Computed values

Ni8Pd(100) surface (I4/mmm, No. 139), terminated by 3 Ni over Ni2Pd | r2SCAN | average surface stress (fxx + fyy)/2 (positive in tension) 0.5 N/m
VRh2Zn(011) surface (Pmmm, No. 47), terminated by 2 Rh over VZn | r2SCAN | average surface stress (fxx + fyy)/2 (positive in tension) 1.9 N/m
ZrNiGa2 (I4mm), (100) surface, ending in ZrNi over 2 Zr | r2SCAN | average surface stress (fxx + fyy)/2 (positive in tension) 1.8 N/m
Sr2CaBi2(10-11) surface (P-3m1, No. 164), terminated by Sr over Bi | r2SCAN+rVV10 | average surface stress (fxx + fyy)/2 (positive in tension) 0.8 N/m
Cd2GeAs4(100) surface (Pnma, No. 62), terminated by As over Cd2As | r2SCAN | average surface stress (fxx + fyy)/2 (positive in tension) 0.4 N/m
Nb4Mo3Ru(011) surface (Pmmm, No. 47), terminated by half a plane of NbRu over NbMo | r2SCAN | average surface stress (fxx + fyy)/2 (positive in tension) 2.4 N/m
AgPSe(010) surface (Pnma, No. 62), terminated by half a plane of AgPSe over AgPSe | r2SCAN | average surface stress (fxx + fyy)/2 (positive in tension) 0.4 N/m
MgZn3Te4(001) surface (I-42m, No. 121), terminated by half a plane of Zn over 2 Te | r2SCAN+rVV10 | average surface stress (fxx + fyy)/2 (positive in tension) -0.1 N/m